Simulation summary

* double perovskite WCdBa2O6 (Fm-3m), under 6 GPa: PBEsol ε(0) 33